Relaxed structures from a DFT study of Si on P's site at the In core of the 30° Shockley partial in InP (F-43m)

They can include metastable forms and reference structures, such as a clean host or a free molecule. Learned potentials proposed many of the starting structures, and made any amorphous part.

The defect in the dipole's cell (In288P287Si, charge +2, net moment 1 μB), relaxed in r2SCAN:
576
Lattice="22.3452 -20.4671 0.9988 21.172 20.4671 -0.9253 0 0 16.707" pbc="T T T"
P 13.011 9.769 -0.394
P 27.511 9.786 -0.253
In 15.432 10.627 -0.279
In 29.908 10.643 -0.346
P 15.464 13.194 -0.268
P 17.895 6.386 -0.224
P 25.141 6.375 -0.184
In 20.311 7.227 -0.186
In 27.536 7.238 -0.239
P 20.284 9.782 -0.21
In 22.694 10.629 -0.202
P 22.699 13.185 -0.171
In 17.889 14.034 -0.185
In 25.103 14.038 -0.203
P 22.808 2.965 -0.094
In 17.968 3.835 -0.148
In 25.204 3.822 -0.113
P 17.973 16.598 -0.098
P 25.131 16.591 -0.125
In 20.396 17.466 -0.072
In 15.863 0.44 0.04
In 22.949 0.413 0.041
P 13.525 -0.481 0.141
P 25.556 -3.846 0.223
In 20.704 -2.984 0.176
In 13.55 -3.033 0.291
In 27.97 -3.009 0.271
P 30.528 -7.24 0.399
P 32.965 -3.767 0.431
In 11.177 -6.563 0.479
In 32.954 -6.359 0.493
P 11.228 -4.05 0.491
P 8.74 -7.285 0.615
In 6.348 -3.007 0.732
In 35.411 -2.986 0.815
P 6.39 -0.446 0.865
In 4.057 0.468 0.98
P 42.937 -0.438 1.074
In 40.547 0.43 1.125
P 35.63 -0.413 1.191
P 4.408 3 1.235
In 6.862 3.829 1.3
P 6.922 6.385 1.42
In 35.959 3.93 1.498
P 35.978 6.465 1.548
P 9.974 -0.638 1.628
In 9.362 7.196 1.62
P 11.894 2.917 1.719
P 33.545 3.158 1.725
In 31.133 7.31 1.718
P 31.132 9.845 1.733
In 11.799 10.65 1.672
In 14.305 3.818 1.85
P 14.248 6.373 1.771
P 28.755 6.409 1.847
P 16.655 9.784 1.819
In 26.306 10.635 1.843
In 28.788 3.862 1.928
P 21.524 6.376 1.911
In 16.669 7.225 1.854
In 23.93 7.227 1.904
P 23.903 9.781 1.884
In 19.073 10.628 1.878
P 19.094 13.188 1.906
P 26.305 13.187 1.872
In 21.508 14.041 1.926
P 19.185 2.974 1.963
P 26.414 2.971 1.984
In 21.593 3.823 1.984
P 21.571 16.6 2.012
In 23.982 17.468 1.99
P 31.302 -0.457 2.12
P 24.169 -0.445 2.139
In 12.245 0.407 2.144
In 19.355 0.426 2.145
In 26.555 0.419 2.125
In 33.537 0.674 2.137
In 21.946 -16.615 2.232
P 16.955 -0.428 2.189
P 19.531 -17.481 2.272
P 22.008 -14.06 2.325
In 24.428 -13.21 2.335
In 21.997 -6.392 2.343
P 21.92 -3.838 2.274
In 17.105 -2.979 2.3
In 24.329 -2.998 2.292
In 17.218 -13.172 2.386
P 24.447 -10.651 2.37
P 17.206 -10.626 2.419
In 19.618 -9.785 2.371
In 26.87 -9.812 2.419
P 19.585 -7.233 2.357
P 26.858 -7.25 2.393
In 14.755 -6.396 2.444
P 14.711 -3.844 2.406
P 29.231 -3.844 2.384
In 29.282 -6.412 2.468
In 9.963 -3.101 2.473
In 31.657 -3.006 2.451
P 31.728 -10.695 2.567
In 12.375 -9.802 2.562
P 12.358 -7.259 2.605
P 34.166 -7.239 2.613
In 7.533 -6.436 2.712
In 36.599 -6.422 2.813
P 7.561 -3.886 2.77
In 7.82 0.428 2.798
P 36.662 -3.85 2.89
In 39.11 -3.023 2.991
P 2.966 -0.439 3.086
In 0.58 0.436 3.134
P 39.354 -0.464 3.2
In 36.993 0.417 3.255
P 8.135 2.926 3.373
P 37.116 2.98 3.54
In 10.594 3.719 3.746
P 10.585 6.302 3.731
In 34.778 7.293 3.653
In 32.337 4.011 3.819
P 32.349 6.526 3.801
In 13.003 7.2 3.84
P 13.008 9.774 3.78
In 29.921 10.668 3.835
In 27.541 7.256 3.936
P 27.521 9.805 3.925
In 15.432 10.623 3.899
P 15.46 13.191 3.913
P 15.53 2.964 3.974
P 30.014 2.99 3.998
In 17.954 3.816 4.035
P 17.889 6.373 3.955
P 25.148 6.384 3.994
In 20.305 7.222 3.993
P 20.287 9.78 3.968
In 22.698 10.634 3.975
P 22.716 13.193 4.005
In 17.885 14.03 3.996
In 25.123 14.054 3.974
P 22.813 2.971 4.083
In 25.205 3.831 4.065
P 17.95 16.593 4.083
P 25.193 16.614 4.051
In 20.373 17.457 4.107
P 27.738 -0.459 4.242
P 20.587 -0.437 4.224
In 15.667 0.422 4.241
In 22.977 0.421 4.221
In 30.096 0.429 4.202
P 23.131 -17.475 4.318
In 25.556 -16.613 4.33
In 18.347 -16.608 4.371
P 25.63 -14.058 4.428
In 20.811 -13.199 4.419
P 23.21 -7.242 4.439
In 18.381 -6.39 4.449
P 18.316 -3.838 4.384
P 25.561 -3.849 4.394
In 20.716 -2.988 4.356
In 27.977 -3.012 4.445
P 13.226 -0.436 4.369
P 18.397 -14.053 4.459
In 28.057 -13.215 4.5
P 28.09 -10.652 4.52
P 20.817 -10.643 4.457
In 16.007 -9.786 4.519
In 23.234 -9.799 4.456
P 15.977 -7.24 4.515
In 25.63 -6.408 4.471
In 13.478 -2.984 4.473
P 13.604 -10.641 4.615
In 30.52 -9.813 4.636
P 30.529 -7.236 4.579
P 32.983 -3.764 4.576
In 32.953 -6.36 4.676
In 11.114 -6.35 4.667
P 11.059 -3.763 4.684
P 8.734 -7.251 4.794
In 6.437 -3.001 4.901
In 35.443 -3.021 4.981
P 6.73 -0.441 4.991
In 4.285 0.427 5.126
P 35.787 -0.47 5.348
P 42.881 -0.448 5.266
In 40.505 0.433 5.324
In 33.549 0.668 5.329
P 4.444 2.98 5.402
In 6.885 3.813 5.458
In 35.977 3.927 5.639
P 6.933 6.374 5.583
P 35.984 6.462 5.724
In 9.366 7.196 5.79
In 11.798 10.653 5.848
P 11.843 2.882 5.925
P 33.572 3.135 5.86
P 14.234 6.348 5.947
In 31.132 7.312 5.906
P 31.131 9.847 5.914
In 14.276 3.786 6.036
P 28.754 6.408 6.018
In 16.657 7.212 6.03
P 16.651 9.774 5.995
In 26.303 10.631 6.021
P 19.19 2.975 6.138
In 28.789 3.86 6.065
P 21.525 6.377 6.088
In 23.93 7.227 6.08
P 23.901 9.78 6.062
In 19.07 10.623 6.053
P 19.096 13.184 6.081
P 26.298 13.181 6.056
In 21.51 14.041 6.098
In 23.988 17.477 6.147
P 26.415 2.97 6.159
In 21.596 3.824 6.16
P 21.579 16.601 6.175
P 16.973 -0.437 6.289
P 24.167 -0.444 6.332
P 31.446 -0.403 6.268
In 19.366 0.426 6.284
In 26.553 0.419 6.321
P 19.522 -17.479 6.448
In 21.937 -16.61 6.411
P 22.005 -14.055 6.502
In 24.423 -13.198 6.514
P 24.448 -10.642 6.547
P 19.584 -7.232 6.542
In 21.998 -6.392 6.524
P 14.711 -3.853 6.534
P 21.924 -3.838 6.457
In 17.103 -2.986 6.459
In 24.333 -2.998 6.466
In 17.222 -13.172 6.559
P 17.207 -10.625 6.603
In 19.62 -9.784 6.551
In 26.873 -9.803 6.601
P 26.866 -7.24 6.57
In 14.76 -6.404 6.601
P 29.253 -3.827 6.551
In 31.679 -2.965 6.599
In 12.106 0.4 6.564
P 31.729 -10.695 6.743
In 12.375 -9.807 6.694
P 12.36 -7.266 6.693
In 29.292 -6.399 6.651
P 34.163 -7.236 6.791
In 7.527 -6.449 6.905
In 9.928 -3.1 6.914
In 36.598 -6.427 6.998
P 7.53 -3.905 6.994
P 36.655 -3.854 7.083
In 39.099 -3.017 7.177
P 2.992 -0.427 7.181
In 7.679 0.443 7.224
In 0.597 0.436 7.263
P 39.309 -0.453 7.403
In 36.95 0.472 7.462
P 8.09 2.96 7.575
P 9.932 -0.629 7.739
P 37.111 3.013 7.715
In 34.773 7.314 7.82
In 10.562 3.737 7.942
P 10.576 6.313 7.909
P 13.012 9.767 7.948
In 32.341 3.944 7.956
P 32.366 6.477 7.968
In 13 7.198 8.012
In 29.907 10.644 8.018
P 15.558 2.971 8.148
P 17.894 6.387 8.132
In 27.536 7.238 8.113
P 20.283 9.783 8.147
P 27.511 9.786 8.103
In 15.432 10.624 8.075
P 15.465 13.191 8.094
P 29.999 3.018 8.162
In 17.967 3.836 8.208
In 25.204 3.824 8.24
P 25.141 6.376 8.172
In 20.309 7.228 8.17
In 22.694 10.63 8.153
P 22.699 13.185 8.185
In 17.889 14.035 8.17
In 25.103 14.038 8.153
P 17.976 16.599 8.249
P 25.131 16.592 8.231
In 30.168 0.482 8.321
P 22.809 2.966 8.261
In 20.398 17.466 8.277
P 20.547 -0.431 8.408
P 27.809 -0.449 8.4
In 15.862 0.44 8.395
In 22.95 0.414 8.405
P 23.138 -17.476 8.486
In 25.565 -16.616 8.49
In 20.705 -2.983 8.533
P 13.524 -0.481 8.495
In 18.355 -16.603 8.551
P 18.399 -14.05 8.636
P 25.632 -14.06 8.594
In 20.813 -13.197 8.598
P 20.822 -10.642 8.634
In 23.238 -9.796 8.635
P 23.218 -7.239 8.615
In 18.369 -6.383 8.627
In 25.637 -6.401 8.648
P 18.298 -3.829 8.562
P 25.571 -3.841 8.563
In 13.55 -3.033 8.646
In 27.989 -3.01 8.615
In 28.063 -13.227 8.668
P 28.092 -10.661 8.695
In 15.993 -9.779 8.695
P 15.959 -7.228 8.696
P 32.955 -3.76 8.729
P 13.578 -10.609 8.79
In 30.52 -9.816 8.815
P 30.528 -7.239 8.759
In 11.177 -6.562 8.835
P 11.228 -4.05 8.846
In 32.951 -6.357 8.861
P 8.74 -7.285 8.973
In 6.348 -3.007 9.087
In 35.407 -3.039 9.172
P 6.39 -0.446 9.221
In 4.056 0.466 9.337
P 42.927 -0.438 9.435
P 35.7 -0.457 9.515
In 40.534 0.43 9.496
P 4.406 2.999 9.59
In 6.861 3.827 9.654
In 35.986 3.943 9.819
P 6.92 6.381 9.773
P 35.98 6.472 9.89
P 9.974 -0.638 9.983
In 33.533 0.666 9.96
In 9.36 7.193 9.973
In 11.8 10.641 10.017
P 11.893 2.917 10.072
P 33.569 3.154 10.054
P 14.245 6.375 10.122
In 31.145 7.288 10.073
P 31.137 9.828 10.089
In 14.304 3.82 10.203
P 28.759 6.406 10.196
In 16.666 7.227 10.209
P 16.651 9.787 10.176
P 23.902 9.781 10.239
In 19.069 10.631 10.233
In 26.305 10.634 10.198
P 26.304 13.186 10.227
P 19.185 2.975 10.317
P 26.42 2.965 10.333
In 21.593 3.824 10.338
In 28.789 3.859 10.253
P 21.523 6.377 10.266
In 23.929 7.228 10.258
P 19.09 13.191 10.262
In 21.504 14.043 10.281
In 23.979 17.468 10.344
P 21.568 16.602 10.365
P 16.953 -0.427 10.545
P 24.195 -0.443 10.492
P 31.365 -0.432 10.453
In 12.244 0.408 10.498
In 19.353 0.427 10.501
In 26.59 0.414 10.478
P 19.528 -17.48 10.626
In 21.945 -16.615 10.586
P 21.933 -3.835 10.625
In 24.345 -2.998 10.64
P 22.007 -14.059 10.678
In 17.223 -13.169 10.734
In 24.427 -13.209 10.689
P 24.447 -10.65 10.724
In 19.62 -9.783 10.723
P 19.588 -7.231 10.71
P 26.864 -7.245 10.746
In 22.001 -6.39 10.696
P 29.245 -3.829 10.713
In 17.105 -2.979 10.655
P 17.208 -10.624 10.771
In 26.871 -9.808 10.775
In 14.755 -6.398 10.797
In 29.291 -6.4 10.835
P 14.711 -3.845 10.761
In 9.963 -3.101 10.827
In 31.692 -3.004 10.817
P 31.727 -10.701 10.922
In 12.376 -9.807 10.914
P 12.359 -7.264 10.959
P 34.163 -7.262 10.963
In 7.532 -6.435 11.068
P 7.56 -3.886 11.126
In 36.584 -6.414 11.17
In 7.821 0.428 11.152
P 36.675 -3.842 11.253
In 39.105 -3.021 11.335
P 2.961 -0.44 11.442
In 0.574 0.434 11.492
P 39.295 -0.451 11.56
In 36.943 0.484 11.63
P 8.135 2.925 11.727
P 37.109 3.026 11.893
In 34.783 7.283 12.005
In 10.594 3.719 12.099
P 10.585 6.301 12.085
P 13.005 9.773 12.133
In 32.324 3.951 12.166
P 32.366 6.475 12.152
In 13.002 7.202 12.193
In 29.924 10.661 12.186
P 15.528 2.966 12.328
P 17.887 6.374 12.309
P 25.149 6.381 12.345
In 20.303 7.224 12.347
In 27.543 7.251 12.287
P 20.284 9.782 12.322
P 27.523 9.8 12.277
In 15.425 10.633 12.254
In 22.695 10.635 12.329
P 15.451 13.2 12.271
In 17.875 14.038 12.349
In 25.122 14.054 12.328
P 22.817 2.968 12.434
P 29.992 3.004 12.35
In 17.952 3.818 12.389
In 25.209 3.828 12.414
P 22.713 13.194 12.359
P 17.945 16.603 12.435
P 25.191 16.614 12.405
In 30.15 0.465 12.546
In 20.367 17.458 12.461
P 27.794 -0.46 12.59
P 20.594 -0.437 12.575
In 15.664 0.423 12.594
In 22.987 0.418 12.568
P 23.127 -17.477 12.673
In 18.357 -16.597 12.726
In 25.552 -16.617 12.684
P 18.321 -3.839 12.736
P 25.575 -3.843 12.745
In 20.723 -2.989 12.707
P 13.224 -0.436 12.723
P 25.623 -14.063 12.782
P 18.397 -14.045 12.813
In 20.812 -13.194 12.773
P 20.818 -10.639 12.81
In 23.236 -9.796 12.809
P 23.213 -7.238 12.792
In 18.382 -6.39 12.802
In 25.634 -6.404 12.823
In 13.477 -2.985 12.827
In 28.003 -3.022 12.792
In 28.05 -13.223 12.853
P 28.081 -10.665 12.873
In 16.006 -9.79 12.872
P 30.529 -7.26 12.931
P 15.977 -7.243 12.868
Si 32.977 -3.758 12.928
P 13.603 -10.65 12.967
In 30.508 -9.821 12.989
In 11.114 -6.353 13.02
In 32.951 -6.331 13.024
P 11.059 -3.766 13.038
P 8.735 -7.257 13.147
In 6.434 -3 13.255
In 35.4 -3.019 13.347
P 6.73 -0.441 13.344
In 4.285 0.426 13.479
P 42.86 -0.445 13.619
P 35.724 -0.431 13.708
In 40.478 0.434 13.678
P 4.443 2.978 13.755
In 6.885 3.811 13.812
P 6.932 6.372 13.936
In 35.984 3.937 14.016
P 35.98 6.468 14.086
In 9.365 7.195 14.143
In 33.546 0.651 14.227
P 33.566 3.146 14.246
In 11.8 10.649 14.209
P 11.843 2.883 14.28
P 14.232 6.352 14.304
In 31.141 7.293 14.252
P 16.647 9.777 14.348
P 31.135 9.832 14.261
In 14.276 3.789 14.391
In 28.781 3.863 14.439
P 21.525 6.376 14.439
P 28.755 6.408 14.372
In 16.655 7.215 14.384
In 23.931 7.225 14.431
P 23.901 9.778 14.414
In 19.067 10.626 14.406
In 26.303 10.629 14.372
P 19.092 13.187 14.431
P 26.298 13.179 14.408
P 19.191 2.974 14.489
P 26.412 2.965 14.51
In 21.598 3.823 14.511
In 21.507 14.042 14.451
P 21.574 16.602 14.53
In 23.984 17.477 14.5
P 16.974 -0.437 14.64
In 19.367 0.425 14.633
P 24.178 -0.446 14.678
P 31.363 -0.434 14.68
In 26.569 0.413 14.66
P 19.514 -17.478 14.806
In 21.933 -16.611 14.767
P 21.929 -3.837 14.809
In 17.104 -2.987 14.81
In 24.342 -3 14.818
P 22.001 -14.056 14.856
In 17.222 -13.17 14.917
In 24.419 -13.201 14.867
P 24.444 -10.645 14.901
In 19.619 -9.784 14.905
P 19.585 -7.232 14.895
P 26.862 -7.246 14.924
In 21.999 -6.392 14.877
P 14.712 -3.855 14.886
P 29.223 -3.832 14.93
In 12.106 0.401 14.918
P 17.206 -10.624 14.958
In 12.376 -9.813 15.048
In 26.868 -9.807 14.952
P 12.361 -7.271 15.046
In 14.76 -6.406 14.954
In 29.29 -6.402 14.99
In 31.672 -3.027 14.963
P 31.729 -10.699 15.094
P 34.161 -7.255 15.142
In 7.527 -6.449 15.255
P 7.529 -3.905 15.345
In 9.928 -3.1 15.267
In 36.579 -6.405 15.353
P 36.661 -3.829 15.442
In 39.095 -3.015 15.538
P 2.991 -0.428 15.53
In 0.597 0.436 15.608
In 7.68 0.444 15.577
P 39.278 -0.447 15.762
In 36.919 0.487 15.848
P 8.091 2.961 15.929
P 9.932 -0.629 16.092
P 37.106 3.027 16.092
In 34.771 7.313 16.189
In 10.562 3.738 16.296
P 10.576 6.314 16.264
P 32.36 6.483 16.33
In 32.327 3.951 16.356
In 13 7.2 16.373
P 15.558 2.971 16.501
P 29.985 3.023 16.535
In 30.129 0.488 16.721
P 23.138 -17.477 16.838
In 25.565 -16.616 16.842
P 27.776 -0.45 16.766
P 20.546 -0.432 16.757
In 18.351 -16.599 16.912
P 25.632 -14.06 16.947
P 18.298 -3.83 16.914
P 18.398 -14.047 16.994
In 20.812 -13.197 16.953
In 28.063 -13.228 17.019
P 28.091 -10.662 17.046
P 20.82 -10.642 16.989
In 23.236 -9.798 16.988
P 15.958 -7.229 17.05
P 23.214 -7.242 16.97
In 18.368 -6.384 16.98
In 25.633 -6.405 16.999
P 13.577 -10.61 17.147
In 15.992 -9.779 17.051
In 30.52 -9.816 17.161
